First-principles data

free-standing 6-cation-layer (0001) slab of hexagonal P-3m1 La$_{2}$O$_{3}$, indexed on a 3.9 × 3.9 × 6.1 Å cell, 2×2 cell, bare, doped with 1 Al for La per 53 Å² cell, dopants in the middle layers
functional: r2SCAN+rVV10
remark: not checked against measurements
solution energy (taking up corundum and giving off hexagonal La2O3): 1.449 eV per Al
magnitude of the change on doping in the vacuum-level step: 0.56 eV

NH$_{2}$/NH-terminated β-Si$_{3}$N$_{4}$(0001) (6.0 NH$_{2}$ nm⁻², 6.0 NH nm⁻²), band of the Si-N stretch of NH bonded to Hf and Si (mixed with the rock of NH2 bonded to Si; one mode per cell) at the reacting site after the step N-H* + HfCp(NMe2)3 → N-Hf(C5H5)(NMe2)2* + HNMe2, 1.5 nm² cell
functional: r2SCAN+rVV10
remark: such values missed their lab check in r2SCAN+rVV10; the product may have lower forms
harmonic wavenumber: 894 cm-1

m-zirconia, substitutional Sn impurity at the Zr site, net spin 1 μB at charge +1 and 0 μB at charge 0
functional: HISS + one-dimensional multiphonon theory with HSE06 coupling
remark: the host also self-traps holes; from an extrapolated curve; near or past the s-wave limit, so it only shows fast capture; such values missed their lab check badly, and real capture can be far faster
direct multiphonon capture cross-section at 300 K (hole capture at charge 0): 1.7e-14 cm²

amorphous phase of In-Ga-Zn-O with 2:1:3 cation stoichiometry, O atom (bonded to 1 In, 1 Ga and 2 Zn; 2.82 Å from the defect) at an O vacancy holding one H (charge -1; as H on metal; the missing O was bonded to 2 In and 1 Ga; nearest metals Ga at 2.0 Å, In at 2.4 Å, In at 2.4 Å, Zn at 3.1 Å and Ga at 3.1 Å)
functional: r2SCAN meta-GGA
remark: not checked against measurements; a learned potential made the glass; it may ionize in a larger cell; metals trap two of the electrons, and in HSE06 such forms are almost never as stable as charge +1; includes a lasting rearrangement of the glass; without the cell's charged background, about 0.2 eV higher per unit of positive charge; with the core hole its sign may differ
initial-state O 1s binding-energy shift (relative to its element's mean in the defect-free film): -0.50 eV
initial-state O 1s binding-energy shift (relative to the same atom without the defect): 0.11 eV

reaction Ir(cod)(Cp)* + O* → Ir(cyclo[CCHCHCHCH])(cod)* + OH* on Ir(211), cod: 1,5-cyclooctadiene
functional: harmonic transition-state theory on optB88-vdW//rev-vdW-DF2
remark: the same calculation in rev-vdW-DF2 missed its lab check on barriers; an adsorbate's ring lies on the surface, and has nearly left its metal; the barrier may be far too high, as the path may not begin at the reactant's lowest pose
log10 of the forward rate constant in s⁻¹ (200 °C, per site at unit coverages): -3.0
log10 of the forward rate constant in s⁻¹ (300 °C, per site at unit coverages): -0.3
log10 of the forward rate constant in s⁻¹ (400 °C, per site at unit coverages): 1.6
log10 of the backward rate constant in s⁻¹ (300 °C, per site at unit coverages): -10.2

alpha-alumina, Hf–Hf defect pair (Hf$_{\mathrm{Al}}$–Hf$_{\mathrm{Al}}$), charge +1, spin 1/2, about D3 symmetry, nucleus: Al with 6 O at 1.83 to 2.00 Å, 3.51 Å from the atom with the most spin, mean of 6 alike
functional: HSE06 hybrid DFT
quadrupole coupling eQVzz/h of ²⁷Al: -3.50 MHz
field-gradient asymmetry η: 0.80
net spin on the atom (in its Voronoi cell): 0.001 electrons

gaseous TiCp2Me2, name: bis(cyclopentadienyl)dimethyltitanium
functional: G0W0@ωB97X-D3(BJ)//ωB97X-D3(BJ)
remark: not checked against measurements
binding energy of occupied level 13 (counted from the highest, with levels of like energy grouped): 20.7 eV
binding energy of occupied level 14 (counted from the highest, with levels of like energy grouped): 22.6 eV
binding energy of occupied level 15 (counted from the highest, with levels of like energy grouped): 27.0 eV

Ga(OH)$_{2}$(H$_{2}$O)-AsH$_{2}$ + H$_{2}$O$_{2}$ reaction in water (Ga–As bond oxidation, cluster model of GaAs), 6 further explicit waters, etchant at 1 mol/L, an alternative to the lowest path found, one-step oxidation
functional: r2SCAN-D4/SMD//B3LYP-D4
remark: this method missed its lab check; a closed shell was kept, though an open one is lower; the metal has fewer neighbors than in many solids, so may react far more easily than its film; the metal may hold too few waters; ωB97M-V's barriers on metals are below measured ones
Gibbs energy barrier at 25 °C (largest rise from the reactants or any minimum reached first): 57.3 kJ/mol

WS2 (space group P63/mmc), 2H polytype, in shear on (0001) along [2-1-10], other stresses relaxed
functional: r2SCAN+rVV10
strain normal to the plane (at 8.8% shear strain): 1.3 %
strain normal to the plane (at 10.5% shear strain): 1.7 %

surface reaction HCOOH* → HCO* + OH* on Rh(111) precovered with 1.3 (Cp)/nm², 1.57 nm² cell
functional: harmonic transition-state theory on r2SCAN+rVV10//rev-vdW-DF2
remark: the same calculation in rev-vdW-DF2 missed its lab check on clean surfaces' barriers; any barrier to entering the layer is left out; the slab's lower magnetic state isn't used
log10 of the reaction probability per collision from the gas (300 °C, if the layer doesn't block it): 0.0

vacant Si site near the SiO$_{2}$/Si(001) interface (structural model 3), 4.9 Å into the Si from interface 1, at a site bonded to 4 Si, Fermi level at the VBM of Si, against Si
functional: HSE06 hybrid DFT
remark: one site in one model; a nearby site is lower; a lower state of another sort isn't counted; not checked against measurements
formation energy (charge -1): 4.38 eV

4H-silicon carbide (space group P6$_{3}$mc), B–Be defect pair (B$_{\mathrm{C}}$–Be$_{\mathrm{Si}}$), 4H polytype, charge -1, on the C site with 4 Si at 1.89 Å and the Si site with 4 C at 1.89 to 1.90 Å, atom: Si with 3 C at 1.87 to 1.91 Å and 1 B at 1.92 Å, 1.9 Å from the defect
functional: PBEsol ΔSCF on r2SCAN geometries
remark: such values missed their lab check; the frozen core may make Si's shifts 10 to 20% too large
core-level Si 2p binding-energy shift (relative to the same site in the perfect crystal): -0.94 eV
core-level Si 2p binding-energy shift (relative to the mean over Si's sites in the perfect crystal): -0.96 eV

reaction Al(CH3CH(CH2)CH3)Cl* → Al(CH3CH(CH2)CH3)* + Cl* on Al/Cu-terminated η2-CuAl(001) (axes b < c < a)
functional: r2SCAN+rVV10//rev-vdW-DF2
remark: this method puts whole depositions too far uphill
reaction energy (each species adsorbed separately): 0.23 eV

gas-phase ligand exchange Al(CH3CH(CH3)O)(CH3)2 + GeH4 → AlH(CH3CH(CH3)O)(CH3) + GeH3CH3
functional: ωB97M-V//ωB97X-D3(BJ)
remark: not checked against measurements
reaction enthalpy at 298 K: 17.8 kJ/mol
Gibbs energy of reaction at 100 °C and 1 bar: 18.1 kJ/mol
Gibbs energy of reaction at 200 °C and 1 bar: 17.7 kJ/mol
Gibbs energy of reaction at 300 °C and 1 bar: 17.3 kJ/mol
Gibbs energy of reaction at 400 °C and 1 bar: 16.8 kJ/mol

cubic scandium oxide (space group Ia$\bar{3}$), substitutional N impurity at the O site, net spin 1 μB at charge 0 and 0 μB at charge -1
functional: HSE06 hybrid DFT
remark: from an extrapolated curve; such barriers missed their lab check, and real ones can be far lower
classical capture barrier from the configuration-coordinate curves (hole capture at charge -1): 0.31 eV

an extra La atom in amorphous GeO2, charge 0, mean over cells' lowest sites
functional: DD-PBE0 on r2SCAN geometries
remark: not checked against measurements; a learned potential made the glass; charge or spin leaves the guest in some cells
solution energy (against a free La atom): -8.08 eV